an isolated TiO₂(101) slab of 6 cation layers cleaved from bulk anatase (I41/amd) (2×1 cell, bare, 2 Dy and 1 V_O per 39 Å² cell with Dy substituted for Ti, dopants in the outermost cation layer) was studied in r2SCAN+rVV10 (remark: not checked against measurements), where its mean Dy ECoN equals 4.8, its avg. bond length (Dy) equals 2.223 angstrom, its average net Bader charge per Dy atom equals 2.12 e, its Dy–Dy NN distance equals 3.74 angstrom, its smallest separation between dysprosium and a vacant oxygen site equals 0.66 angstrom and its average change in the vectors between bonded atoms far from any dopant equals 0.02 angstrom.